Calculated properties

[PBEsol] monoclinic KO5PZr [#15]: frequency of the lowest Γ-point optical mode (negative values denote imaginary frequencies) = 38.25 1/cm, mean electronic dielectric constant ε∞ = 3.485, static refractive index n(0) averaged over directions = 1.867
[HSE06] cubic Co2NbZn [#225] (remark: doubtful): frequency of the lowest Γ-point optical mode (negative values denote imaginary frequencies) = 187.2 1/cm
[AM05] RbF2 [I4/mmm], +2% uniaxial strain along [100]: frequency of the lowest Γ-point optical mode (negative values denote imaginary frequencies) = 79.65 1/cm
[PBEsol] monoclinic PdSe2 [#14], under 1 GPa (remark: doubtful: the cell's symmetry or starting geometry may have kept it from a lower structure): frequency of the lowest Γ-point optical mode (negative values denote imaginary frequencies) = 50.19 1/cm
[PBEsol] VNi5 [F-43m]: frequency of the lowest Γ-point optical mode (negative values denote imaginary frequencies) = 46.43 1/cm
[HSE06] hexagonal Rh3Sc [#194]: frequency of the lowest Γ-point optical mode (negative values denote imaginary frequencies) = 109.4 1/cm
[r²SCAN] orthorhombic InTi2 [#63], (001) in-plane biaxial strain of -0.75%: frequency of the lowest Γ-point optical mode (negative values denote imaginary frequencies) = 25.58 1/cm
[r²SCAN] orthorhombic MoTaW2 [#71], under 8 GPa: frequency of the lowest Γ-point optical mode (negative values denote imaginary frequencies) = 159.8 1/cm
[BEEF-vdW] tetragonal AgAsMgS4 [#82]: frequency of the lowest Γ-point optical mode (negative values denote imaginary frequencies) = 54.60 1/cm
[r²SCAN] orthorhombic NiO2Sb [#20]: frequency of the lowest Γ-point optical mode (negative values denote imaginary frequencies) = 64.36 1/cm
[PET-OMAD-S (machine-learned potential)] hexagonal Ga6ScY2 [#191]: frequency of the lowest Γ-point optical mode (negative values denote imaginary frequencies) = -40.28 1/cm
[r²SCAN] tetragonal ordered Hg0.5Zn0.5Te [#115]: frequency of the lowest Γ-point optical mode (negative values denote imaginary frequencies) = 16.01 1/cm